Calculated properties

polar orthorhombic (Pca21) ZrO2, (001) film at -2% biaxial strain, uniform polarization reversal with the polar and spacer layers swapping roles by LDA (remark: the same calculation in r2SCAN+rVV10 missed its lab check; real films switch at far lower fields) → intrinsic coercive field from the path's steepest slope (forward) 11.0 MV/cm, intrinsic coercive field from the path's steepest slope (backward) 11.0 MV/cm
amorphous SiO2 slab terminated with OH at an areal density of 4.1 nm⁻², etch step (*O)SiF3 + MeOH(g) → *OH + SiF3(OCH3)(g) (MeOH breaking the last Si-O back bond; once the site has reacted with 2 HF), initial coordination shell of the reacting Si: 3 F at 1.56, 1.57 and 1.57 Å plus 1 O at 1.60 Å, scissile bond 1.60 Å, supercell area 1.45 nm² by transition-state theory on HSE06-D3(BJ)//r²SCAN+rVV10 with a ωB97M-V cluster correction (remark: r2SCAN+rVV10 missed its lab check on barriers; one patch of a glass that a learned potential made; one site of one small amorphous model; the surface is metastable, as it has a lower form) → log10 of the rate of crossing the barrier in s⁻¹ (from the gas at 1 Torr, per free site, 25 °C) -8.0, log10 of the rate of crossing the barrier in s⁻¹ (from the gas at 1 Torr, per free site, 250 °C) -4.2, log10 of the rate of crossing the barrier in s⁻¹ (from the gas at 1 Torr, per free site, 600 °C) -1.9, log10 of the rate constant of crossing the barrier in s⁻¹ (from the adsorbed state, 25 °C) -6.5, log10 of the rate constant of crossing the barrier in s⁻¹ (from the adsorbed state, 250 °C) 2.2, log10 of the rate constant of crossing the barrier in s⁻¹ (from the adsorbed state, 600 °C) 6.8
fluorinated (10-10)-oriented wurtzite ZnO, fluorine areal density 11.9×10¹⁴ cm⁻², reaction Zn* + 2 F* + SiCl4(g) → Zn vacancy + ZnFCl(g) + SiFCl3(g) at a top Zn atom (originally bonded to 4 F and 1 O), 1.34 nm² slab cell by ωB97M-V//r²SCAN+rVV10 (remark: r2SCAN+rVV10 missed its lab check on which materials etch; the surface is metastable, as it has a lower form) → overall reaction energy per atom removed 1.47 eV
cubic SiC (3C, F-43m) with 6.25% of the silicon atoms replaced by boron (3.0×10²¹ cm⁻³), periodic dopants in the neutral charge state, lattice vectors of the r2SCAN-relaxed undoped host, spin-orbit effects omitted by TASK on r²SCAN geometries (remark: not checked against measurements) → number of free holes per dopant 1